With PBEsol ΔSCF on r²SCAN geometries, we obtain for the hydrogen–magnesium complex (Hᵢ–Mg_Al) in alpha-alumina (R3̄c, #167) (charge 0, atom: Mg with 6 O at 1.87 to 2.22 Å and 1 H at 1.97 Å, part of the defect) (remark: such values missed their lab check, which had only other elements; the frozen core may make Mg's shifts 10 to 20% too large) a Mg 2p core-level binding energy shift relative to substitutional Mg on the Al site in charge state -1 of 0.75 eV.
With r²SCAN ΔSCF, we obtain for F on O's site next to interstitial H in MgO (Fm-3m) (charge 0, atom: Mg with 1 F at 1.89 Å and 5 O at 2.00 to 2.15 Å, 1.9 Å from the defect) (remark: such values missed their lab check, which had only other elements; the frozen core may make Mg's shifts 10 to 20% too large) a Mg 2p core-level shift (CLS) referenced to the ideal bulk crystal of 0.15 eV, an initial-state contribution to the Mg 2p core-level shift relative to the perfect crystal of 0.10 eV and a final-state term of the Mg 2p CLS (referenced to the defect-free bulk) of 0.05 eV.
With PBEsol ΔSCF on r²SCAN geometries, we obtain for the hydrogen–magnesium complex (Hᵢ–Mg_Si) in beta-silicon nitride (charge -1, atom: Mg with 4 N at 1.91 to 2.03 Å, part of the defect) (remark: such values missed their lab check, which had only other elements; the frozen core may make Mg's shifts 10 to 20% too large) a Mg 2p core-level binding energy shift relative to substitutional Mg on the Si site in charge state -2 of 0.89 eV.
With HSE06 ΔSCF on r²SCAN geometries, we obtain for the oxygen–magnesium complex (O_C–Mg_C) in diamond (carbon) (charge -2, atom: Mg with 1 O at 1.72 Å and 10 C at 1.85 to 2.58 Å, part of the defect) (remark: such values missed their lab check, which had only other elements; the frozen core may make Mg's shifts 10 to 20% too large) a Mg 2p core-level binding energy shift relative to substitutional Mg on the C site in charge state -2 of 1.04 eV.
With PBEsol ΔSCF on r²SCAN geometries, we obtain for Mg on Hf's site next to N on O's site in HfZrO4 (Pc) (polar orthorhombic phase, Hf and Zr in alternate (001) planes, charge +3, on the O site with 2 Hf at 2.04 to 2.13 Å and 1 Zr at 2.17 Å, atom: Mg with 6 O at 1.90 to 2.24 Å and 1 N at 2.44 Å, part of the defect) (remark: such values missed their lab check, which had only other elements; the frozen core may make Mg's shifts 10 to 20% too large) a Mg 2p core-level binding energy shift relative to substitutional Mg on the Hf site in charge state -2 of 0.56 eV.
Calculations on magnesium incorporated on the titanium sublattice in anatase titanium dioxide (I4₁/amd, #141) (charge 0, atom: Mg with 6 O at 1.94 to 2.51 Å, part of the defect) with PBEsol ΔSCF on r²SCAN geometries (remark: such values missed their lab check, which had only other elements; metastable, as the same atoms form a lower defect; the frozen core may make Mg's shifts 10 to 20% too large) yield a Mg 2p core-level binding energy shift relative to substitutional Mg on the Ti site in charge state -2 of 0.48 eV.
With PBEsol ΔSCF on r²SCAN geometries, we obtain for the hydrogen–magnesium complex (Hᵢ–Mg_Ga) in gallium nitride (charge 0, atom: Mg with 4 N at 2.02 to 2.16 Å, part of the defect) (remark: such values missed their lab check, which had only other elements; the frozen core may make Mg's shifts 10 to 20% too large) a Mg 2p core-level binding energy shift relative to substitutional Mg on the Ga site in charge state -1 of 1.18 eV.
Calculations on the zinc–magnesium complex (Zn_Ga–Mg_Zn) in IGZO (P2/m, #10) (Ga and Zn ordered in rows, charge -1, atom: Mg with 5 O at 1.94 to 2.12 Å, part of the defect) with r²SCAN ΔSCF (remark: such values missed their lab check, which had only other elements; the frozen core may make Mg's shifts 10 to 20% too large) yield a Mg 2p core-level binding energy shift relative to substitutional Mg on the Zn site in charge state 0 of -0.55 eV, a Mg 2p BE shift due to initial-state effects, relative to the Mg-on-Zn defect at q = 0 of -0.54 eV and a Mg 2p XPS shift due to final-state effects (referenced to magnesium substituting for zinc in the 0 charge state) of -0.01 eV.
With r²SCAN ΔSCF, we obtain for Mg on Zn's site next to Na on Zn's site in wurtzite ZnO (P63mc) (charge -1, atom: Mg with 4 O at 1.91 to 1.97 Å, part of the defect) (remark: such values missed their lab check, which had only other elements; the frozen core may make Mg's shifts 10 to 20% too large) a Mg 2p core-level binding energy shift relative to substitutional Mg on the Zn site in charge state 0 of -0.56 eV, a Mg 2p BE shift due to initial-state effects, relative to the Mg-on-Zn defect at q = 0 of -0.55 eV and a Mg 2p XPS shift due to final-state effects (referenced to magnesium substituting for zinc in the 0 charge state) of -0.01 eV.
With PBEsol ΔSCF on r²SCAN geometries, we obtain for the magnesium–fluorine complex (Mg_In–F_O) in bixbyite indium oxide (charge 0, on the In site with 6 O at 2.18 Å, atom: Mg with 5 O at 2.06 to 2.14 Å and 1 F at 2.17 Å, part of the defect) (remark: such values missed their lab check, which had only other elements; the frozen core may make Mg's shifts 10 to 20% too large) a Mg 2p core-level binding energy shift relative to substitutional Mg on the In site in charge state -1 of 0.50 eV.